Computed values

GGA-PBEsol run on ordered WGe0.5Si1.5 (Amm2), (100) in-plane biaxial strain of +1.5% finished: lattice constant a = 4.539 Å, lattice constant b = 4.635 Å, lattice constant c = 8.023 Å, density = 10.32 g/cm³, mean distance to the nearest neighbour = 2.620 Å, shortest distance from W to its first shell of neighbours = 2.608 Å
r²SCAN+rVV10 run on HfMoSe3Te (P3m1) finished: lattice constant a = 3.511 Å, lattice constant c = 13.44 Å, density = 7.396 g/cm³, mean distance to the nearest neighbour = 2.639 Å